First-principles data

r²SCAN gives an indium dopant on a silver site (In(Ag)) in Pt9AgCu2 in P4/mmm (substituted fraction x = 1/4) a unit-cell parameter a of 3.906 angstrom, a c of 11.70 angstrom, a ⟨d⟩ from the doped site to its 12 NNs of 2.811 angstrom and a lattice volume change on a per-atom basis of 0.325 %.
PBEsol predicts that a gold dopant on a palladium site (Au(Pd)) in potarite (PdHg) (doped with 25% gold) has a near-Fermi-level density of states (DOS, window half-width ≈ 0.4 eV) of 0.336 states/eV per atom.
HSE06 predicts that an aluminum dopant on a germanium site (Al(Ge)) in ZrGeSiN4 in I2_12_12_1 (substituted fraction x = 1/4) has a theoretical largest energy gap near the Fermi level of 2.773 eV, a theoretical energy gap between occupied and unoccupied states of 0.451 eV, a total spin magnetic moment of the cell of 1 Bohr magnetons and a maximum local spin moment of 0.301 Bohr magnetons.
HSE06 predicts that the Rh2NiGe(110) surface in Fm-3m (6.2-Å-thick slab) (remark: doubtful: the cells may be in different spin or electronic states, so their differences needn't come from the stated change) has a magnetization M of 0.5 Bohr magnetons per atom.